{"formula": "gas-phase dissociative ionization e⁻ + Ru(allyl)(CO)3 → Ru(CO)3⁺ + allyl + 2 e⁻", "xc": "ωB97M-V//ωB97X-D3(BJ)", "remark": "not checked against measurements", "thermodynamic threshold energy at 0 K [eV]": 9.85}
{"formula": "Br⁺ fragment ion production via e⁻ + IrOBr2 → IrOBr + Br⁺ + 2e⁻ in the gas phase", "xc": "r2SCAN-D4//ωB97X-D3(BJ)", "remark": "not checked against measurements; includes a large, rough spin-orbit shift", "thermodynamic threshold energy at 0 K [eV]": 14.71}
{"formula": "gas-phase dissociative electron attachment e⁻ + MgH(NEtMe) → Mg(NEtMe) + H⁻", "xc": "ωB97M-V//ωB97X-D3(BJ)", "remark": "not checked against measurements", "thermodynamic threshold energy at 0 K [eV]": 2.35}
{"formula": "loss of Cl⁻ from MoFCl on gas-phase electron attachment to leave neutral MoF", "xc": "r2SCAN-D4//ωB97X-D3(BJ)", "remark": "not checked against measurements", "thermodynamic threshold energy at 0 K [eV]": 0.50}
{"formula": "NO⁻ formation from Co(CO)(NO)(PH3) by gas-phase DEA with loss of neutral Co(CO)(PH3)", "xc": "PBE0-D3(BJ)//ωB97X-D3(BJ)", "remark": "not checked against measurements; the double hybrid and the other functionals disagree", "thermodynamic threshold energy at 0 K [eV]": 1.74}
{"formula": "gas-phase dissociative electron attachment e⁻ + Ru(CO)(PMe3) → Ru(PMe3)⁻ + CO", "xc": "r2SCAN-D4//ωB97X-D3(BJ)", "remark": "not checked against measurements; a ground state's spin is unsure", "thermodynamic threshold energy at 0 K [eV]": 2.02}
{"formula": "the gas-phase dissociative electron attachment e⁻ + nHexNH2 → CH3CH2CH2CH2CH2CH2 + NH2⁻", "case": "parent molecule: hexylamine", "xc": "r2SCAN-D4//ωB97X-D3(BJ)", "remark": "not checked against measurements", "thermodynamic threshold energy at 0 K [eV]": 2.73}
{"formula": "gas-phase dissociative ionization e⁻ + V(NMe2)4 → V(NMe2)3⁺ + NMe2 + 2 e⁻", "xc": "ωB97M-V//ωB97X-D3(BJ)", "remark": "not checked against measurements", "thermodynamic threshold energy at 0 K [eV]": 8.94}
{"formula": "gas-phase dissociative ionization e⁻ + Ni(allyl)2 → Ni(allyl)⁺ + allyl + 2 e⁻", "xc": "r2SCAN-D4//ωB97X-D3(BJ)", "remark": "not checked against measurements", "thermodynamic threshold energy at 0 K [eV]": 10.27}
{"formula": "dissociative attachment process e + MoFCl → F + MoCl⁻ in the gas phase", "xc": "ωB97M-V//ωB97X-D3(BJ)", "remark": "not checked against measurements; a ground state's spin is unsure", "thermodynamic threshold energy at 0 K [eV]": 3.98}
{"formula": "gas-phase dissociative electron attachment e⁻ + ScEtCl2 → ScEtCl⁻ + Cl", "xc": "PBE0-D3(BJ)//ωB97X-D3(BJ)", "remark": "not checked against measurements", "thermodynamic threshold energy at 0 K [eV]": 4.40}
{"formula": "gas-phase dissociative ionization e⁻ + BEt2Cl → BEtCl⁺ + C2H5 + 2 e⁻", "xc": "ωB97M-V//ωB97X-D3(BJ)", "remark": "not checked against measurements", "thermodynamic threshold energy at 0 K [eV]": 10.83}
{"formula": "gas-phase dissociative electron attachment e⁻ + Hdmae → (CH3)2NCH2CH2 + OH⁻", "case": "parent molecule: 2-dimethylaminoethanol", "xc": "B2GP-PLYP-D3(BJ)//ωB97X-D3(BJ)", "remark": "not checked against measurements", "thermodynamic threshold energy at 0 K [eV]": 2.23}
{"formula": "EI fragmentation AuCl(NH3) + e⁻ → [NH3]⁺ + AuCl + 2e⁻ (gas phase)", "xc": "r2SCAN-D4//ωB97X-D3(BJ)", "remark": "not checked against measurements", "thermodynamic threshold energy at 0 K [eV]": 12.02}
{"formula": "gas-phase dissociative electron attachment e⁻ + BMeI2 → BMeI + I⁻", "xc": "ωB97M-V//ωB97X-D3(BJ)", "remark": "not checked against measurements", "thermodynamic threshold energy at 0 K [eV]": 0.57}
{"formula": "the gas-phase ion-pair formation e⁻ + NHSiMe3 → (CH3)2SiNH⁺ + CH3⁻ + e⁻", "case": "parent molecule: trimethylsilylaminyl radical", "xc": "CCSD(T)//ωB97X-D3(BJ)", "remark": "not checked against measurements", "thermodynamic threshold energy at 0 K [eV]": 10.08}